DFT results

- BrLaMoO4 (space group Pc): r²SCAN mean atoms-in-molecules (AIM) basin volume for La 18.7 Å^3, mean atoms-in-molecules (AIM) basin volume for Mo 10.0 Å^3, mean atoms-in-molecules (AIM) basin volume for O 14.3 Å^3, mean atoms-in-molecules (AIM) basin volume for Br 31.4 Å^3
- MgRh2Zn2 (space group P4/mbm): r²SCAN spectral width of the hyperbolic regime 0.00 eV, ⟨ε_2^inter⟩ (800–2500 nm) 41
- As3CuHf2 (space group P-4m2): r²SCAN Cu–As nearest-neighbor distance 2.60 Å, Hf–As nearest-neighbor distance 2.71 Å
- FrSnP (space group P63mc): r²SCAN+rVV10 ΔE_f -0.40 eV atom⁻¹
- perovskite BiO3Rh: r²SCAN B/G 2.87, P-wave velocity V_P 5.38 km s⁻¹, transverse speed of sound 2.63 km s⁻¹, Debye sound velocity v_D 2.95 km s⁻¹, Debye temp. 382 K, minimal lattice thermal conductivity (k_min) 1.1 W/(m K)
- ScMg2In3 (space group P-1): r²SCAN mean Bader charge on scandium atoms 1.33 e, mean Bader charge on magnesium atoms 1.26 e, mean Bader charge on indium atoms -1.28 e
- BaCl2Cs2I2 (space group I4/mmm): r²SCAN shifted to the HSE06 gap+SOC ordinary refractive index at 589 nm 1.71, n (E ∥ c, λ = 589 nm) 1.76
- Au3Se5 (space group P1): r²SCAN+rVV10 ΔE_f 0.04 eV atom⁻¹
- BiSb3 (space group R-3m): r²SCAN+rVV10 spectral width of the hyperbolic regime 0.00 eV, ⟨ε_2^inter⟩ (800–2500 nm) 62
- ClCs2F3H2 (space group Fmm2): r²SCAN electron effective mass 0.49 m₀
- Mg3Pt2Zr2 (space group R-3m): r²SCAN unscreened Drude plasma energy 2.40 eV, minimum Drude plasma frequency over polarization directions 2.33 eV, lowest plasmon energy ħω_pl 14.01 eV, solar absorptivity of the opaque material 48 %, T_vis of a 10 nm film 26 %, spectral width of the hyperbolic regime 0.00 eV
- Br4FRb5 (space group I4): r²SCAN+rVV10 DOS effective mass m_d* of the conduction band 0.40 m₀, N_C (300 K) 6.3e+18 cm^-3, CB1–CB2 separation 1.71 eV, m_h 3.7 m₀, valence-band density-of-states effective mass 7.0 m₀, effective valence band density of states (300 K) 4.7e+20 cm^-3